formula & space group & method & photon energy at which the direct absorption coefficient reaches 1 μm⁻¹ [eV] & calculated absorption onset energy minus bandgap [eV] & photon energy at which the direct absorption coefficient reaches 10 μm⁻¹ [eV] & direct-transition absorption coefficient α(589 nm) [per μm] & ideal solar cell efficiency for a 0.5 μm thick absorber with direct absorption only [%] \\
\hline
Cd2Cl3F & C2/m, no. 12 & r2SCAN+rVV10 shifted to the HSE06 gap & 5.14 & 0.23 & 5.99 & 0.00 & 0.0 \\
Li4PbCoO6 & C2 & r2SCAN+U shifted to the HSE06 gap & 3.10 & 0.19 & 3.29 & 0.00 & 3.4 \\
Th(HPO3)2 & P-3m1, no. 164 & r2SCAN+rVV10 shifted to the HSE06 gap & 7.46 & 0.47 & 7.64 & 0.00 & 0.0 \\
Li6SeBr2Cl2 & C2/m, no. 12 & r2SCAN shifted to the HSE06 gap & 4.83 & 0.14 & 5.76 & 0.00 & 0.0 \\
C17H18BrO2P & P-1 & r2SCAN+rVV10 shifted to the HSE06 gap & 4.86 & 0.13 & 4.95 & 0.00 & 0.0 \\
ZrBr2Cl6 & C2/c, no. 15 & r2SCAN+rVV10 shifted to the HSE06 gap & 3.77 & 0.35 & 3.91 & 0.00 & 0.7 \\
CaCm2S4 & I-42d, no. 122 & r2SCAN shifted to the HSE06 gap & 3.11 & 0.22 & 3.46 & 0.00 & 3.8 \\
Tl3Bi2Cl9 & P321 & r2SCAN+rVV10 shifted to the HSE06 gap & 4.12 & 0.19 & 4.22 & 0.00 & 0.0 \\
BaZnOTe & P3m1, no. 156 & r2SCAN+rVV10 shifted to the HSE06 gap & 2.92 & 0.02 & 3.54 & 0.00 & 5.5 \\
KCaBeF5 & C2/c & r2SCAN shifted to the HSE06 gap & 9.26 & 0.15 & 10.11 & 0.00 & 0.0 \\
Li2CdRuF8 & Cmmm, no. 65 & r2SCAN shifted to the HSE06 gap & 4.07 & 1.15 & 6.31 & 0.00 & 0.1 \\
Sc6UO12 & R-3, no. 148 & r2SCAN shifted to the HSE06 gap & 4.23 & 0.31 & 4.93 & 0.00 & 0.0 \\
Na3V(BO3)(PO4) & P21/m, no. 11 & r2SCAN+U shifted to the HSE06 gap & 3.41 & 0.17 & 5.28 & 0.00 & 0.9 \\
K3MoH8 & I-42m, no. 121 & r2SCAN shifted to the HSE06 gap & 3.11 & 0.11 & 4.89 & 0.00 & 0.9 \\
BaFeSi4O10 & P4/nmm, no. 129 & r2SCAN+U shifted to the HSE06 gap & 4.80 & 0.74 & 6.60 & 0.00 & 0.0 \\
CeVF6 & C2/m, no. 12 & r2SCAN+U shifted to the HSE06 gap & 4.04 & 1.09 & 6.78 & 0.00 & 0.4 \\
Li4HfGeO6 & C2 & r2SCAN shifted to the HSE06 gap & 5.96 & 0.12 & 6.51 & 0.00 & 0.0 \\
Tl3Cd2MnF9 & P-3m1, no. 164 & r2SCAN+U shifted to the HSE06 gap & 3.98 & 0.47 & 5.69 & 0.00 & 0.1 \\
barium zinc orthosilicate & P63, no. 173 & r2SCAN shifted to the HSE06 gap & 5.95 & 0.49 & 6.93 & 0.00 & 0.0 \\
Cd(NH3)2B6O10N2H6 & Fdd2 & r2SCAN+rVV10 shifted to the HSE06 gap & 6.91 & 0.76 & 7.64 & 0.00 & 0.0 \\
Ba3Lu4O9 & R32, no. 155 & r2SCAN shifted to the HSE06 gap & 4.79 & 0.09 & 5.07 & 0.00 & 0.0 \\
CsBBr3 & Pnnm & r2SCAN+rVV10 shifted to the HSE06 gap & 5.42 & 0.11 & 5.71 & 0.00 & 0.0 \\
MgPu2O8 & C2/m, no. 12 & r2SCAN shifted to the HSE06 gap & 3.23 & 0.15 & 3.41 & 0.00 & 2.6 \\
bismuth(III) sulfate & C2/c, no. 15 & r2SCAN shifted to the HSE06 gap & 6.04 & 0.03 & 6.28 & 0.00 & 0.0 \\
Pb2HgCrO6 & P-1 & r2SCAN+rVV10 shifted to the HSE06 gap & 2.91 & 0.15 & 3.10 & 0.00 & 5.9 \\
C15H24N2O4 & P1, no. 1 & r2SCAN+rVV10 shifted to the HSE06 gap & 5.27 & 0.14 & 5.52 & 0.00 & 0.0 \\
BaCaGeS4 & P21/m, no. 11 & r2SCAN+rVV10 shifted to the HSE06 gap & 3.66 & 0.22 & 4.53 & 0.00 & 0.5 \\
C13H12F3IN2 & P-1, no. 2 & r2SCAN+rVV10 shifted to the HSE06 gap & 4.43 & 0.05 & 4.53 & 0.00 & 0.0 \\
LiCaMnF6 & C2/c, no. 15 & r2SCAN+U shifted to the HSE06 gap & 3.55 & 0.12 & 6.44 & 0.00 & 0.5 \\
KTl2BiBr6 & R3, no. 146 & r2SCAN shifted to the HSE06 gap+SOC & 3.05 & 0.00 & 3.22 & 0.00 & 4.0 \\
C32H36N8O2Tl2 & P-1, no. 2 & r2SCAN+rVV10 shifted to the HSE06 gap & 5.42 & 0.01 & 5.47 & 0.00 & 0.0 \\
Na3Y2CrO6 & C2/m, no. 12 & r2SCAN+U shifted to the HSE06 gap & 4.98 & 0.18 & 6.13 & 0.00 & 0.0 \\